Compound	Space group	System	Method	Remark	Theoretical widest DOS gap near the Fermi level E_F [eV]	measured
B-O5Ta2	-	Mo_Ta, 12.5% Mo substitution	DD-r2SCANH	doubtful	2.466	undoped O5Ta2 (orthorhombic): band gap 4.1 eV
AlBGaN3	Cmc21	neutral N_i, periodic cell with 24 atoms	HISS	doubtful	2.727	-